Computed values

Task: estimate the DFT (r2SCAN) result for the Cu_i-Zr_Hf complex in monoclinic hafnia (q = +1).
Answer: net Bader charge of one oxygen atom located 3.8 Å from the centre of the defect -1.30 e and net Bader charge of one hafnium atom located 4.1 Å from the centre of the defect 2.65 e

Task: estimate the r2SCAN on r2SCAN+rVV10 geometries result for an O atom (in a molecule with no bond to the surface; bonded to C; accepting an H bond from O) of intact adsorbed EtCOOH on α-cristobalite SiO2(101) with 2.4 OSiMe3 and 2.4 OH per nm² (coverage 0.61 per nm²) (remark: one of several forms of this termination; at best metastable, as a reacted form is lower).
Answer: Q_Bader of O (ground state) -1.23 e, Q_Bader of O (final state, incl. core-hole charge) -0.70 e and extra electrons in the adsorbate's Bader volumes with the core hole relative to the ground state (overestimate of charge transfer) 0.10

Q: What does DFT (r2SCAN) give for the Si_Zr-Al_Zr complex in baddeleyite (zirconium dioxide) (q = -1)?
A: The net Bader charge of one oxygen atom located 0.9 Å from the centre of the defect is -1.56 e, the net Bader charge of one oxygen atom located 1.9 Å from the centre of the defect is -1.50 e, the net Bader charge of one oxygen atom located 2.2 Å from the centre of the defect is -1.44 e, the net Bader charge of one oxygen atom located 2.5 Å from the centre of the defect is -1.50 e, the net Bader charge of one oxygen atom located 2.6 Å from the centre of the defect is -1.45 e and the net Bader charge of one oxygen atom located 2.7 Å from the centre of the defect is -1.39 e.

Task: estimate the r2SCAN on r2SCAN+rVV10 geometries result for a surface O atom (bonded to H and Al, and to Al of the adsorbate; donating an H bond to O; 0.2 Å above the adsorbate-free surface's top heavy atom) beside the adsorbed product of the step O-AlMe2* + O → O-AlMe(CH2)* + OH (earlier: AlMe3 monomer binds at O-H and loses Me as CH4) on (0001)-oriented α-Al2O3 with its surface hydroxylated to 15.3 bridging OH per nm² (adsorbed at a surface density of 0.73 × 10¹⁴ per cm²) (remark: the product may have lower forms).
Answer: Q_Bader of O (ground state) -1.56 e and Q_Bader of O (final state, incl. core-hole charge) -0.96 e

Task: estimate the DFT (r2SCAN) result for the Si_Hf-C_O complex in HZO in Pc, monoclinic (+2 charge state, polar o-phase, Hf and Zr ordered on alternate (001) planes, O site with O–Hf = 2.12–2.24 Å (×2) and O–Zr = 2.15–2.26 Å (×2)).
Answer: q_Bader(O) averaged over 2 atoms 2.0 Å from the defect center -1.23 e, net Bader charge of one oxygen atom located 2.1 Å from the centre of the defect -1.44 e, q_Bader(O) averaged over 2 atoms 2.5 Å from the defect center -1.48 e, net Bader charge of one zirconium atom located 2.8 Å from the centre of the defect 2.57 e, partial charge q from Bader analysis of one O atom 2.8 Å away from the defect center, the lower in signed value of 2 types there -1.44 e and Bader charge of one O atom 2.8 Å from the defect center (higher value of the 2 types at that distance) -1.31 e

Q: What does r2SCAN on r2SCAN+rVV10 geometries give for a surface O atom (bonded to Zn, and to C of the adsorbate; accepting an H bond from O; 0.6 Å above the adsorbate-free surface's top heavy atom) beside intact adsorbed hexafluoroacetylacetone (enol) on (0001) face of wurtzite-structure ZnO after hydroxylation, carrying 5.6 OH bridges per nm² (adsorbed at a surface density of 0.92 × 10¹⁴ per cm²) (remark: the slab has an unscreened polarization field; a bond of the surface opens)?
A: The Q_Bader of O (ground state) is -1.25 e and the Q_Bader of O (final state, incl. core-hole charge) is -0.73 e.

Task: estimate the r2SCAN on r2SCAN+rVV10 geometries result for an O atom (bonded to C and Ti, and to Ir of the surface; one of 3 alike) of intact adsorbed Ti(OiPr)4 on adsorbate-free Ir(111) (adsorbed at a surface density of 0.63 × 10¹⁴ per cm²).
Answer: Q_Bader of O (ground state) -1.11 e, Q_Bader of O (final state, incl. core-hole charge) -0.72 e and extra electrons in the adsorbate's Bader volumes with the core hole relative to the ground state (overestimate of charge transfer) 0.59

Task: estimate the DFT (r2SCAN) result for the Al_La-Al_La complex in hexagonal lanthana in P-3m1, trigonal (charge 0, atom: O with 2 Al at 1.81 to 1.86 Å and 2 La at 2.56 to 2.57 Å, 1.8 Å from the defect).
Answer: QTAIM atomic charge of O in the ground state -1.61 e and change in O Bader charge relative to the perfect crystal -0.25 e